Simulation summary

PdIrBa2N in P4/mmm | r²SCAN+rVV10 | average Bader volume of Ba: 25.5 Å3 | average Bader volume of Ir: 26.3 Å3 | average Bader volume of Pd: 32.6 Å3 | average Bader volume of N: 11.9 Å3
Cu3K2CsAs2 in R-3m | r²SCAN+rVV10 | average Bader volume of Cs: 35.8 Å3 | average Bader volume of K: 20.5 Å3 | average Bader volume of Cu: 19.9 Å3 | average Bader volume of As: 32.8 Å3
La4BiTe3 in Cmmm | r²SCAN+rVV10 | average Bader volume of La: 24.9 Å3 | average Bader volume of Bi: 45.7 Å3 | average Bader volume of Te: 43.2 Å3
Pt5SiAs in P4/mmm | r2SCAN | average Bader volume of Pt: 17.7 Å3 | average Bader volume of Si: 6.8 Å3 | average Bader volume of As: 14.2 Å3
MgIr3B4 in Cmcm | r2SCAN | average Bader volume of Mg: 5.2 Å3 | average Bader volume of Ir: 17.1 Å3 | average Bader volume of B: 7.3 Å3
Rb2RhAgH6 in P-3m1 | r2SCAN | average Bader volume of Rb: 30.1 Å3 | average Bader volume of Rh: 16.8 Å3 | average Bader volume of Ag: 24.7 Å3 | average Bader volume of H: 10.3 Å3
BaPd12B6 in R-3m | r2SCAN | average Bader volume of Ba: 24.7 Å3 | average Bader volume of Pd: 15.8 Å3 | average Bader volume of B: 8.2 Å3
ordered BaAu2In0.5Al1.5 in P-4m2 | r2SCAN | average Bader volume of Ba: 25.5 Å3 | average Bader volume of Au: 31.8 Å3 | average Bader volume of In: 21.6 Å3 | average Bader volume of Al: 11.9 Å3